Computed values

Hg₂Tl₇ in P3̄m1, trigonal was studied in r2SCAN+rVV10, where its D_calc equals 11.96 g cm⁻³, its E_hull (compound itself excluded from the hull) equals 7 meV atom⁻¹, its cohesive energy Ec equals 2.00 eV/atom and its N(EF) equals 0.41 per eV per atom.

CuSc₈Al₇F₄₈ in P1̄, triclinic was studied in r2SCAN, where its D_calc equals 2.99 g cm⁻³, its E_hull (compound itself excluded from the hull) equals 4 meV atom⁻¹ and its cohesive energy Ec equals 5.54 eV/atom.